Computed values

compound & symmetry & case & method & remark & result \\
\hline
PtPd$_2$Cu (001) & Cmcm, #63 & 9.6 Å thick & r2SCAN-L & doubtful: it includes the strain energy of another functional's geometry & surface energy 1.60 J/m² \\
Ca$_3$Ni$_6$Cu$_2$Al & C2/m, #12 & neutral Ca vacancy (16-fold site), relative to the pure elements, supercell of 36 atoms & BEEF-vdW & doubtful: it includes the strain energy of another functional's geometry & formation energy 1.75 eV \\
CsMgI3 & P63/mmc & - & r2SCAN & - & lattice constant a 8.298 Å; lattice constant c 7.039 Å \\
La$_2$Rh$_3$Zn & R$\bar{3}$m, #166 & neutral Rh vacancy, relative to the pure elements, supercell of 24 atoms & HSE06 & doubtful: it includes the strain energy of another functional's geometry & formation energy 2.12 eV \\
cobalt(II) telluride & P4/nmm, #129 & Au substituting for Co, on 1 of 16 sublattice sites & MS1 & doubtful: it includes the strain energy of another functional's geometry & substitution energy 0.23 eV \\
VHf2NbO8 & Cmm2 & neutral O vacancy (site 2 of 4), 24-atom cell & PBEsol & - & density of states within about 0.4 eV of the Fermi level 0.356 states/eV per atom; spin polarisation near the Fermi level 85.91 %; net spin moment of the cell 6 μB; largest spin moment on one atom 2.185 μB \\
Ti$_2$PtNiAl$_2$ (11$\bar{2}$0) & P$\bar{6}$m2, #187 & 6.5 Å thick & HISS & - & theoretical band gap 0.00 eV \\
Ca2ZrO4 & Pbam & (010) surface, 4.9 Å film & r2SCAN+D3(BJ)-ATM & - & electron affinity 1.26 eV \\
Sr2Ag & C2/m & (001) surface, 15.0 Å film & PBEsol & - & density of states within about 0.2 eV of the Fermi level 0.831 states/eV per atom \\
HgO & P3221 & Al substituting for Hg, 1 in 12 & r2SCAN+D3(BJ) & - & lattice constant a 3.487 Å; lattice constant c 8.635 Å; mean distance from the doped site to its 2 nearest neighbours 1.775 Å; change in volume per atom -4.237 % \\
WPt$_4$ (110) & I4/m, #87 & 4.4 Å thick & MGGAC & - & work function 5.29 eV \\
Mg$_2$Au$_9$ & C2/m, #12 & - & SevenNet-0 (machine-learned potential) & - & shear modulus (Hill average) 8.86 GPa; Young's modulus (Hill average) 25.93 GPa; Poisson's ratio (Hill average) 0.463; longitudinal speed of sound in a polycrystal 2.906 km/s; transverse speed of sound in a polycrystal 0.762 km/s; elastic Debye temperature 98.77 K \\
CoPt3 & Pm-3m & Cr substituting for Co, 1 in 8 & PBEsol & - & lattice constant a 3.836 Å; mean distance from the doped site to its 12 nearest neighbours 2.714 Å; change in volume per atom 0.446 % \\
Zr$_3$O & - & (11$\bar{2}$0)-oriented slab, thickness ~11 Å, Hf replacing the outermost Zr atoms & HISS & - & theoretical band gap 0.00 eV \\
Bi$_3$SbS$_2$Te$_4$ & P1, #1 & neutral H in an interstitial position, cell size N$_{atoms}$ = 30 & HSE06+D3(BJ) & doubtful: the k-mesh, or the interpolation on it, may be too coarse & theoretical widest gap near the Fermi level 0.593 eV \\
CaSb (10$\bar{1}$0) & P6$_3$/mmc, #194 & 16.4 Å thick & r2SCAN & doubtful: the cells may differ in a second way, such as a distortion that only some of them made, so their differences needn't come from the stated change & surface energy 0.45 J/m² \\
Mg4CuGa & I422 & Cd substituting for Mg, 1 in 16 & r2SCAN & - & substitution energy 0.11 eV \\
Fe$_3$Ir & Fm$\bar{3}$m, #225 & Al substituting for Fe (next to 8 Fe), on 1 of 24 sublattice sites & r2SCAN & - & lattice constant a 5.891 Å; mean distance from the doped site to its 8 nearest neighbours 2.596 Å; change in volume per atom 0.538 % \\
Sr2Au3AgGa4 & C222 & Cu substituting for Au (5-fold site), 1 in 9 & vdW-DF2 & - & substitution energy 0.71 eV \\
TiMoCoAl & F$\bar{4}$3m, #216 & - & LDA & doubtful & bulk modulus 176 GPa \\
Sn2HgSe3 & C2/c & As substituting for Se (4-fold site), 1 in 12 & r2SCAN & doubtful: it includes the strain energy of another functional's geometry & substitution energy 1.09 eV \\
PbClI (100) & P4/nmm, #129 & 14.2 Å thick & mBEEF & - & electron affinity 3.85 eV \\
RuCo$_5$ & P$\bar{3}$m1, #164 & Ir substituting for Co (site 4 of 5), 3.33% Ir substitution & PBEsol & - & density of states within about 0.4 eV of the Fermi level 1.078 states/eV per atom; spin polarisation near the Fermi level -25.52 %; net spin moment of the cell 44.16 μB; largest spin moment on one atom 1.682 μB \\
NbInS$_2$ (11$\bar{2}$0) & P$\bar{6}$m2, #187 & 4.9 Å thick & r2SCAN & - & work function 4.18 eV \\